First-principles data

With r2SCAN, we obtain for Sn<sub>6</sub>In<sub>2</sub>Ca [C2/m, no. 12] an imaginary part of the dielectric constant due to interband transitions at 0.5 eV of 156, an imaginary part of the dielectric constant due to interband transitions at 0.75 eV of 111, an imaginary part of the dielectric constant due to interband transitions at 1 eV of 82, an imaginary part of the dielectric constant due to interband transitions at 1.25 eV of 59, an imaginary part of the dielectric constant due to interband transitions at 1.5 eV of 43 and an imaginary part of the dielectric constant due to interband transitions at 2 eV of 26.
With r2SCAN, we obtain for InNi<sub>2</sub>Lu<sub>2</sub> [Cmmm, no. 65] an imaginary part of the dielectric constant due to interband transitions at 3 eV of 11 and an imaginary part of the dielectric constant due to interband transitions at 5 eV of 7.2.
With r2SCAN, we obtain for Mo<sub>5</sub>Ta<sub>4</sub> [I4/mmm, no. 139] an imaginary part of the dielectric constant due to interband transitions at 0.5 eV of 80, an imaginary part of the dielectric constant due to interband transitions at 0.75 eV of 66, an imaginary part of the dielectric constant due to interband transitions at 1 eV of 40, an imaginary part of the dielectric constant due to interband transitions at 1.25 eV of 32, an imaginary part of the dielectric constant due to interband transitions at 1.5 eV of 28 and an imaginary part of the dielectric constant due to interband transitions at 2 eV of 24.
With r2SCAN, we obtain for Ga<sub>2</sub>Pd<sub>4</sub>Sc<sub>3</sub> [C2/m, no. 12] an imaginary part of the dielectric constant due to interband transitions at 3 eV of 12 and an imaginary part of the dielectric constant due to interband transitions at 5 eV of 9.1.
Calculations on Mo<sub>3</sub>Cu<sub>2</sub>YbO<sub>12</sub> [P2<sub>1</sub>/m, no. 11] with r²SCAN+U yield an imaginary part of the dielectric constant due to interband transitions at 3 eV of 0.81 and an imaginary part of the dielectric constant due to interband transitions at 5 eV of 5.7.
With r2SCAN, we obtain for Ti2Ni9As [P4/mmm] an imaginary part of the dielectric constant due to interband transitions at 0.5 eV of 29, an imaginary part of the dielectric constant due to interband transitions at 0.75 eV of 51, an imaginary part of the dielectric constant due to interband transitions at 1 eV of 46, an imaginary part of the dielectric constant due to interband transitions at 1.25 eV of 52, an imaginary part of the dielectric constant due to interband transitions at 1.5 eV of 59 and an imaginary part of the dielectric constant due to interband transitions at 2 eV of 31.
Calculations on BiZnBaAs [I4/mmm, no. 139] with r²SCAN+rVV10 yield an imaginary part of the dielectric constant due to interband transitions at 3 eV of 12 and an imaginary part of the dielectric constant due to interband transitions at 5 eV of 10.
With r²SCAN+rVV10, we obtain for Bi<sub>2</sub>Sc<sub>2</sub>Ba<sub>2</sub>S [I4/mmm, no. 139] an imaginary part of the dielectric constant due to interband transitions at 3 eV of 9.9 and an imaginary part of the dielectric constant due to interband transitions at 5 eV of 6.5.
With r2SCAN, we obtain for InCoLa<sub>3</sub> [R-3c, no. 167] an imaginary part of the dielectric constant due to interband transitions at 0.5 eV of 59, an imaginary part of the dielectric constant due to interband transitions at 0.75 eV of 58, an imaginary part of the dielectric constant due to interband transitions at 1 eV of 29, an imaginary part of the dielectric constant due to interband transitions at 1.25 eV of 23, an imaginary part of the dielectric constant due to interband transitions at 1.5 eV of 21 and an imaginary part of the dielectric constant due to interband transitions at 2 eV of 17.
Calculations on SnAu<sub>2</sub>Y<sub>5</sub> [I4/mcm, no. 140] with r2SCAN yield an imaginary part of the dielectric constant due to interband transitions at 3 eV of 8.6 and an imaginary part of the dielectric constant due to interband transitions at 5 eV of 7.3.
Calculations on Al<sub>6</sub>AgPdBa<sub>2</sub> [R-3m, no. 166] with r2SCAN yield an imaginary part of the dielectric constant due to interband transitions at 3 eV of 15 and an imaginary part of the dielectric constant due to interband transitions at 5 eV of 3.9.
Calculations on Rh<sub>2</sub>ThSi<sub>2</sub> [I4/mmm, no. 139] with r2SCAN yield an imaginary part of the dielectric constant due to interband transitions at 0.5 eV of 39, an imaginary part of the dielectric constant due to interband transitions at 0.75 eV of 43, an imaginary part of the dielectric constant due to interband transitions at 1 eV of 30, an imaginary part of the dielectric constant due to interband transitions at 1.25 eV of 21, an imaginary part of the dielectric constant due to interband transitions at 1.5 eV of 22 and an imaginary part of the dielectric constant due to interband transitions at 2 eV of 16.
Calculations on NiPtZnAl [P4mm] with r2SCAN yield an imaginary part of the dielectric constant due to interband transitions at 0.5 eV of 56, an imaginary part of the dielectric constant due to interband transitions at 0.75 eV of 42, an imaginary part of the dielectric constant due to interband transitions at 1 eV of 24, an imaginary part of the dielectric constant due to interband transitions at 1.25 eV of 14, an imaginary part of the dielectric constant due to interband transitions at 1.5 eV of 12 and an imaginary part of the dielectric constant due to interband transitions at 2 eV of 10.
With r2SCAN, we obtain for Ga<sub>2</sub>Au<sub>4</sub>Cu<sub>3</sub> [C2/m, no. 12] an imaginary part of the dielectric constant due to interband transitions at 3 eV of 8.8 and an imaginary part of the dielectric constant due to interband transitions at 5 eV of 6.1.
With r2SCAN, we obtain for Mg4RhPdSi2 [P-6m2] an imaginary part of the dielectric constant due to interband transitions at 0.5 eV of 13, an imaginary part of the dielectric constant due to interband transitions at 0.75 eV of 21, an imaginary part of the dielectric constant due to interband transitions at 1 eV of 13, an imaginary part of the dielectric constant due to interband transitions at 1.25 eV of 13, an imaginary part of the dielectric constant due to interband transitions at 1.5 eV of 12 and an imaginary part of the dielectric constant due to interband transitions at 2 eV of 18.
Calculations on In<sub>3</sub>Ag<sub>2</sub>Sr<sub>3</sub> [Cmcm, no. 63] with r2SCAN yield an imaginary part of the dielectric constant due to interband transitions at 3 eV of 6.9 and an imaginary part of the dielectric constant due to interband transitions at 5 eV of 4.3.